MgLi2(100) surface (Cmcm, orthorhombic), 7.3 Å thick; r²SCAN; E_surf 0.62 J/m^2
GaAl3Sb4 (P-43m, cubic), neutral antimony-on-aluminum antisite (Sb_Al), 32-atom simulation cell; GGA-PBEsol; calculated E_LUMO − E_HOMO 0.000 eV